DFT results

According to DFT (r2SCAN), MgAlSi (Pnma) (remark: not checked against measurements) has a share of the projected density of states at the Fermi level (Mg s orbitals) of 14 %, a share of the projected density of states at the Fermi level (Mg p orbitals) of 7 %, a share of the projected density of states at the Fermi level (Mg d orbitals) of 1 %, a share of the projected density of states at the Fermi level (Al s orbitals) of 15 %, a share of the projected density of states at the Fermi level (Al p orbitals) of 28 % and a share of the projected density of states at the Fermi level (Al d orbitals) of 3 %.
According to DFT (r2SCAN), Sc2RuIn (No. 123) (remark: not checked against measurements) has a share of the projected density of states at the Fermi level (In s orbitals) of 2 %, a share of the projected density of states at the Fermi level (In p orbitals) of 24 % and a share of the projected density of states at the Fermi level (In d orbitals) of 1 %.
According to DFT (r2SCAN), L10 TiGa (remark: not checked against measurements) has a share of the projected density of states at the Fermi level (Ti s orbitals) of 2 %, a share of the projected density of states at the Fermi level (Ti p orbitals) of 1 %, a share of the projected density of states at the Fermi level (Ti d orbitals) of 83 %, a share of the projected density of states at the Fermi level (Ga s orbitals) of 1 %, a share of the projected density of states at the Fermi level (Ga p orbitals) of 11 % and a share of the projected density of states at the Fermi level (Ga d orbitals) of 1 %.
According to DFT (r2SCAN), AlB2-type VB2 (P6/mmm) (remark: not checked against measurements) has a share of the projected density of states at the Fermi level (V d orbitals) of 90 % and a share of the projected density of states at the Fermi level (B p orbitals) of 10 %.
According to DFT (r2SCAN), Ni2ZrAl (Fm-3m) (remark: not checked against measurements; the lattice has imaginary phonons at 295 K in one or more functionals) has a share of the projected density of states at the Fermi level (Ni d orbitals) of 52 %.
At the DFT (r2SCAN) level, titanium tin carbide MAX phase (remark: not checked against measurements) shows a share of the projected density of states at the Fermi level (C p orbitals) of 3 %.
According to DFT (r2SCAN), SrNi3Ge2 (No. 194) (remark: not checked against measurements) has a share of the projected density of states at the Fermi level (Ge p orbitals) of 25 %.
According to DFT (r2SCAN), ordered Mg0.5Cd0.5Ag (No. 225) (remark: not checked against measurements) has a share of the projected density of states at the Fermi level (Mg s orbitals) of 9 %, a share of the projected density of states at the Fermi level (Mg p orbitals) of 11 %, a share of the projected density of states at the Fermi level (Ag s orbitals) of 20 %, a share of the projected density of states at the Fermi level (Ag p orbitals) of 28 %, a share of the projected density of states at the Fermi level (Ag d orbitals) of 7 % and a share of the projected density of states at the Fermi level (Cd s orbitals) of 9 %.
According to DFT (r2SCAN), delta-AuSn (remark: not checked against measurements) has a share of the projected density of states at the Fermi level (Au s orbitals) of 5 %, a share of the projected density of states at the Fermi level (Au p orbitals) of 5 %, a share of the projected density of states at the Fermi level (Au d orbitals) of 14 %, a share of the projected density of states at the Fermi level (Sn s orbitals) of 13 % and a share of the projected density of states at the Fermi level (Sn p orbitals) of 62 %.
According to DFT (r2SCAN), HfBe2 (P6/mmm) (remark: not checked against measurements; the lattice has imaginary phonons at 295 K in one or more functionals) has a share of the projected density of states at the Fermi level (Hf s orbitals) of 1 %, a share of the projected density of states at the Fermi level (Hf p orbitals) of 3 %, a share of the projected density of states at the Fermi level (Hf d orbitals) of 72 %, a share of the projected density of states at the Fermi level (Be s orbitals) of 2 % and a share of the projected density of states at the Fermi level (Be p orbitals) of 22 %.
According to DFT (r2SCAN), TiB (Pnma) (remark: not checked against measurements) has a share of the projected density of states at the Fermi level (Ti s orbitals) of 2 %, a share of the projected density of states at the Fermi level (Ti p orbitals) of 1 %, a share of the projected density of states at the Fermi level (Ti d orbitals) of 89 % and a share of the projected density of states at the Fermi level (B p orbitals) of 7 %.
At the DFT (r2SCAN) level, NiAs-type rhodium monotelluride (remark: not checked against measurements) shows a share of the projected density of states at the Fermi level (Rh s orbitals) of 2 %, a share of the projected density of states at the Fermi level (Rh p orbitals) of 2 %, a share of the projected density of states at the Fermi level (Rh d orbitals) of 61 %, a share of the projected density of states at the Fermi level (Te s orbitals) of 6 %, a share of the projected density of states at the Fermi level (Te p orbitals) of 29 % and a share of the projected density of states at the Fermi level (Te d orbitals) of 1 %.